Simulation summary

Compound	Case	Functional	Remark	Result
CoAl(110)/FE-ZrO$_2$(001) (Pca2_1)/CoAl(110) junction at zero bias (short circuit)	8 cation planes thick, CsCl-type CoAl strained to fit the film, abrupt single-domain model, polarization counted from cubic fluorite, polarized from bottom to top, with one O moved from the film's outermost layer into the electrode at the bottom interface, one per 80 Å², neutral cell	r2SCAN+rVV10	not checked against measurements; the electrode is strained by up to 6.5%	distance from the removed atom's site to the nearest zirconium after ionic relaxation 1.97 angstrom; distance from the removed atom's site to the nearest oxygen after ionic relaxation 2.30 angstrom; distance from the removed atom's site to the nearest cobalt after ionic relaxation 1.72 angstrom; distance from the removed atom's site to the nearest aluminum after ionic relaxation 1.98 angstrom; distance from the moved O to the nearest O (after relaxation) 2.55 Å; relaxed distance from the displaced O to its nearest Co neighbor 1.94 angstrom
polar orthorhombic Hf$_{0.5}$Zr$_{0.5}$O$_2$(111) thin film (space group Pca2_1) with iridium (111) top and bottom electrodes shorted together	6 cation planes thick, ordered alloy, fcc Ir strained to fit the film, abrupt single-domain model, polarization counted from cubic fluorite, polarized from bottom to top, with one O vacancy just under cation plane 6 from the bottom (by its place in the cubic fluorite), on a site that is fourfold in the bulk, one per 45 Å², neutral cell	r2SCAN+rVV10	not checked against measurements	distance from the removed atom's site to the nearest zirconium after ionic relaxation 2.27 angstrom; distance from the removed atom's site to the nearest oxygen after ionic relaxation 1.84 angstrom; distance from the removed atom's site to the nearest hafnium after ionic relaxation 1.98 angstrom